polar orthorhombic (Pca21) ZrO2 with Sm on 6.25% of the cation sites and compensating vacancies on 1.56% of the O sites, mechanically free, single Zr30Sm2O63 SQS, monodomain, long axis as 1, polarization as 3, sign of P taken from the fluorite reference by PBEsol (remark: not checked against measurements) → stiffness tensor element c44 76 GPa, stiffness tensor element c55 72 GPa, stiffness tensor element c66 104 GPa
clean Cu(111) surface, reaction Ru(EtCp)2 → Ru(EtCp)* + EtCp* (Ru(EtCp)2 = bis(ethylcyclopentadienyl)ruthenium) at a full inhibitor layer of hexanethiol (bound by HexSH → C6H13S* + ½ H2; 6.1 per nm²), 1.48 nm² supercell, gas pressure 10 Pa by transition-state theory on optB88-vdW//r2SCAN+rVV10 (remark: not checked against measurements; from a constrained structure, not a true saddle; the inhibitors move aside, over an unknown barrier; with estimated vibrations) → log10 of the first-order rate constant for reaction of the adsorbed species, in s⁻¹, at 250 °C -100.0
Ti_Ga substitutional defect at the 180° DW on (10-10) in wz-GaN, zigzag-type IDB*, defect charge state +1, defect coverage of one per 99 Å² of wall by r2SCAN on r2SCAN+rVV10 geometries (remark: not checked against measurements; uncorrected for its images' field, which can attract the wall) → defect–wall interaction energy, with attraction counted as positive 0.137 eV, absolute energy difference between the two domains 0.000 eV
non-crystalline SiO2 with 4.1 surface OH groups per square nanometer, reaction O-H* + Ru(tmm)(CO)3 → O-Ru(CO)3(tmm·H)* (Ru(tmm)(CO)3 = tricarbonyl(trimethylenemethane)ruthenium) at a full inhibitor layer of butyltrihydroxysilane (bound by Si(nBu)(OH)3 + H* → SiC4H11O2* + H2O; 2.8 per nm²), less one molecule per cell,, 1.45 nm² supercell, gas pressure 10 Pa by transition-state theory on r2SCAN+rVV10 (remark: not checked against measurements; one patch of a glass that a learned potential made; the product can fall back, so it assumes a further step that takes 1 s; the slab has a lower form; with estimated vibrations) → log10 of the net rate per site in s⁻¹ at 150 °C, ignoring competing reactions -7.4, log10 of the net rate per site in s⁻¹ at 250 °C, ignoring competing reactions -8.7, log10 of the net rate per site in s⁻¹ at 350 °C, ignoring competing reactions -9.6
HZO (Pc), Ge_{Hf} defect, polar orthorhombic phase, Hf and Zr in alternate (001) planes, charge -1, spin 1/2, about C1 symmetry, nucleus: Zr with 7 O at 2.06 to 2.29 Å, 3.45 Å from the atom with the most spin by HSE06 (remark: this charge is never the stable one; the sign means little, as η is near 1) → quadrupolar coupling constant of ⁹¹Zr 18.3 MHz, asymmetry of the EFG tensor 0.94
[Y(H2O)8]³⁺(aq) + HPO4²⁻(aq) ⇌ [Y(HPO4)(H2O)7]⁺(aq) + H2O, ligand, in any protonation state: phosphate by ωB97M-V/SMD//B3LYP-D4 with 12 explicit outer waters (remark: this method missed its lab check; the method's mean absolute error on like measurements is 1.8 log units) → log10 of the association constant at 25 °C 7.7, ΔrG⦵(25 °C) -44.1 kJ mol⁻¹
reaction MoF* + H* → Mo* + HF* on Si-terminated Mo3Si(110) by harmonic transition-state theory on RPBE//rev-vdW-DF2 (remark: the saddle is only one stage's, and another may be higher; DFT didn't follow the whole path) → log10 of the forward rate constant in s⁻¹ at 200 °C, per site at unit coverages -1.9, log10 of the forward rate constant in s⁻¹ at 300 °C, per site at unit coverages 0.8, log10 of the forward rate constant in s⁻¹ at 400 °C, per site at unit coverages 2.6, lg(k_rev/s⁻¹) at 300 °C, site-normalised, unit coverages 12.6
the reaction SiH3N(CH3)2* → N(CH3)2* + SiH3* on W(110) by rev-vdW-DF2 (remark: not checked against measurements) → ΔrE for separately adsorbed species -0.17 eV
gaseous AsH2I, name: iodoarsine by B2GP-PLYP-D3(BJ)//ωB97X-D3(BJ) (remark: not checked against measurements; the ion may have a lower form) → adiabatic ionization potential 9.23 eV
GaAl7N8 (Cm), Ge on Ga's site, an ordered alloy, with the pure elements as reservoirs by r2SCAN with HSE06 band edges (remark: not checked against measurements) → defect formation energy E^f for a mid-gap Fermi level 0.90 eV, lowest-formation-energy charge state at midgap 1 e
gaseous PH(OH), name: hydrido(hydroxo)phosphorus by ωB97M-V//ωB97X-D3(BJ) → cation energy change on optimisation from the neutral molecule's geometry -0.19 eV, energy change of the anion on relaxation from the neutral geometry -0.31 eV
non-crystalline InGaZnO4 carrying 6.9 OH per nm² of surface, surface Ga atom (bonded to 4 O, and to Cl of the adsorbate; 2.0 Å below the adsorbate-free surface's top heavy atom) beside intact adsorbed AlCl3, adsorbed at an areal density of 0.86/nm² by HSE06 ΔSCF on r2SCAN+rVV10 geometries (remark: its lab check passed, but had no case like this; one small patch, and a learned potential made the glass; the surface is metastable, as it has a lower form; its calibration, in a metal, may not carry over; a bond of the surface opens) → gallium 2p3/2 ionisation energy referred to the adsorbate-free surface's vacuum level after calibration against a single measured line 1122.91 eV
wurtzite AlN doped with 33.3% Sc on the cation sites, (0001) film, εxx = εyy = 0%, single SQS cell (Al32Sc16N48), single ferroelectric domain by PBEsol (remark: not checked against measurements) → effective thin-film piezoelectric coefficient d33,f (substrate-clamped, along the surface normal) 14.55 pm/V
an O vacancy holding one H in amorphous In-Sn-Zn oxide (In:Sn:Zn = 3:1:2), mean over sites by HSE06 (relaxed in HSE06) (remark: a learned potential made the glass; not checked against measurements; leaves out levels buried in the valence band, so may be too shallow; some of its traps are shallow in r2SCAN, and may ionise in a larger cell) → Ed − EC (filled KS defect level), q = -1 -0.62 eV
ferroelectric t-PbTiO3(001) (P4mm) between (001)-oriented palladium plates with no voltage across them, 16 cation planes thick, ending in TiO2 below and PbO above, fcc Pd strained to fit the film, abrupt single-domain model, polarized away from the top interface by TASK on r2SCAN+rVV10 geometries (remark: not checked against measurements; carriers spilled into the film in r2SCAN+rVV10, so barriers and fields reflect a pinned band edge, not the interface) → electric field in the film perpendicular to the interfaces (positive in the polarisation direction) -5.4 MV/cm
anatase TiO2 (I41/amd), Ge on Ti's site by r²SCAN → closest germanium–oxygen distance, charge state +2 1.80 Å, displacement of Ge from the lattice site in charge state +2 0.23 Å, closest germanium–oxygen distance, charge state +1 1.86 Å, displacement of Ge from the lattice site in charge state +1 0.07 Å, closest germanium–oxygen distance, charge state 0 1.89 Å, displacement of Ge from the lattice site in charge state 0 0.00 Å
cyclo[C(CHCH3)CHCHCHCH]* on Ru(10-11) by rev-vdW-DF2 → minimum adsorbate–surface C–Ru distance 2.14 Å, longest carbon-carbon bond length in the adsorbate 1.51 Å
polar orthorhombic (Pca21) ZrO2 with Sc on 18.8% of the cation sites and compensating vacancies on 4.69% of the O sites, unstressed, disorder represented by a single Zr26Sc6O61 quasirandom cell by r²SCAN (remark: not checked against measurements; a more distorted form of the stress-free polar phase is lower) → VRH bulk modulus 170 GPa, Hill-averaged shear modulus 68 GPa
CoCp2 adsorbed on Si(100)-(2×1), with one OH and one H on each dimer, and every OH on the same side of the row, adsorbed as the whole molecule, 0.85 per square nanometre by RPBE-D3//r2SCAN+rVV10 (remark: not checked against measurements; the gap nearly closes, so it's sensitive to the cell and method) → adsorption energy (negative if bound) -0.59 eV
silicon nitride (P63/m), β-Si3N4-type phase, tensile loading in the [2-1-13] direction, all other stresses zero by r²SCAN → min. Si-N distance at max. stress (neighbors defined at zero strain) 1.73 Å, longest Si-N distance at maximum stress among pairs that are neighbours in the undeformed lattice 1.87 Å
elementary step Ti(C2H5)F3* → Ti(C2H4)F3* + H* on the Al-terminated (110) surface of γ-TiAl by harmonic transition-state theory on optB88-vdW//rev-vdW-DF2 (remark: the same calculation in rev-vdW-DF2 missed its lab check on barriers; the barrier may be too low, as DFT didn't follow the whole path) → log10 of the forward rate coefficient in s⁻¹ at 200 °C 6.4, log10 of the forward rate coefficient in s⁻¹ at 300 °C 7.6, log10 of the forward rate coefficient in s⁻¹ at 400 °C 8.4, lg(k_rev/s⁻¹) at 300 °C, site-normalised, unit coverages 8.4
Mo(CO)6 adsorbed on Mo/N-terminated β-Mo2N(001) by rev-vdW-DF2 (remark: this method missed its lab check) → adsorption energy E_ads (negative = bound) -3.51 eV, reaction energy to form it from solid molybdenum and gaseous CH4, H2O and H2 7.92 eV
C on B's site beside P on N's site in free-standing monolayer h-BN by rev-vdW-DF2 (remark: depends on the cell's size; not checked against measurements) → formation energy when neutral (from graphite, black P, α-B and N2 gas) 7.33 eV
the gas-phase dissociative ionization e⁻ + TeH(SiMe3) → Te(SiMe3) + H⁺ + 2 e⁻ by r2SCAN-D4//ωB97X-D3(BJ) (remark: not checked against measurements) → thermodynamic threshold energy at 0 K 16.30 eV
clean W(110) vs. amorphous SiO2 with 4.1 OH/nm², initial uptake of tris(tert-butoxy)(hydroxy)silane with no inhibitor, precursor supplied at 10 Pa by transition-state theory on r2SCAN+rVV10 (no better than guessing on published processes) (remark: this method missed its lab check on sticking probabilities; first steps on ideal surfaces, not a film's selectivity; one patch of a glass that a learned potential made; the limits are for a further step that takes 1 s or no time; the slab has a lower form; this approach missed its lab check on selectivity) → lower limit of log10 r_uptake(W(110)) − log10 r_uptake(SiO2) at 150 °C 0.0, lower limit of log10 r_uptake(W(110)) − log10 r_uptake(SiO2) at 250 °C 4.7, lower limit of log10 r_uptake(W(110)) − log10 r_uptake(SiO2) at 350 °C 5.1, upper limit of the common logarithm of the uptake rate on W(110) divided by that on SiO2, 150 °C 4.1, upper limit of the common logarithm of the uptake rate on W(110) divided by that on SiO2, 250 °C 6.1, upper limit of the common logarithm of the uptake rate on W(110) divided by that on SiO2, 350 °C 6.9
diamond-cubic germanium (Fd-3m), Rh_{Ge} defect, net spin moment: 0 μB for charge +1, 1 μB for charge 0 by DD-r2SCAN → configuration-coordinate difference ΔQ between the q = +1 and q = 0 equilibrium geometries 2.88 amu^½ Å, max. atomic displacement, +1/0 0.12 Å
gaseous SiMe3I, name: iodotrimethylsilane by CCSD(T)//ωB97X-D3(BJ) (remark: not checked against measurements) → vertical ionization potential 9.21 eV, adiabatic ionization potential 8.88 eV
nitrogen ingress at the (111) face of iridium, most weakly bound atom of a 10.3 atoms/nm² N adlayer (6 per cell), the rest remaining adsorbed, from its most stable subsurface site within 2.15 Å of the surface to its most stable site at a depth of 2.15–4.3 Å by RPBE + harmonic transition-state theory on rescaled rev-vdW-DF2 geometries and vibrations (remark: not checked against measurements) → decimal logarithm of the rate constant k in reciprocal seconds at 200 °C -7.7, decimal logarithm of the rate constant k in reciprocal seconds at 300 °C -4.0, decimal logarithm of the rate constant k in reciprocal seconds at 400 °C -1.5
amorphous Al2SiO5, reaction Al-O + HF → Al-F + H-O of one molecule with one Al-O bond, at one 1.72 Å bond picked for a low transition state, with the attacked Al bonded to 4 O, and the leaving O to 1 Si and 1 Al at an angle of 121° to the bond, at the transition state by r2SCAN+rVV10 (remark: a learned potential made the glass; the attacked bond doesn't fully break) → Bader effective charge of the Al being attacked 2.51 e, Bader effective charge of the departing O atom -1.58 e, Bader charge on the F atom of the molecule -0.83 e, QTAIM charge of the transferred H atom 0.73 e
Cl_Si at the (112)[1-10] symmetric tilt grain boundary in C11b MoSi2, 0.82 nm² per solute atom by RPBE (remark: not checked against measurements) → change in Griffith work of interfacial separation per solute atom (Rice-Wang, negative if embrittling), solute at the energetically preferred site on either fracture surface -3.96 eV
transition state of the gas-phase reaction MoH2Cp2 + SiCl(OSiH3)3 → MoH2CpCl + Si(OSiH3)3(cyclo[CHCHCHCHCH]), singlet path; second reactant: a molecular model of a chloride; surface modeled: silica by ωB97X-D3(BJ) → absolute value of the imaginary frequency 86 1/cm, Hirshfeld fragment charge (first reactant) 0.52 e
a free-standing (110) film of 6 cation layers cut from tetragonal (P42/nmc) HfO2, indexed on a 3.6 × 3.6 × 5.2 Å cell, with 3 H2O taken up on each face per 26 Å² cell by HSE06 on r2SCAN+rVV10 geometries (remark: not checked against measurements) → energy above the monoclinic bulk (space group P21/c), with H2O referenced to the free molecule at 0 K 45.7 meV per cation, relative energy of the parent bulk polymorph, referenced to bulk monoclinic P21/c 154.7 meV per cation